r2SCAN predicts that monoclinic CaAl$_2$Si$_3$O$_{10}$·2H$_2$O [Cc] has an electron effective mass of 0.53 m_e.
r2SCAN predicts that monoclinic Pa$_2$N$_3$H [C2/m] has an electron effective mass of 4.90 m_e.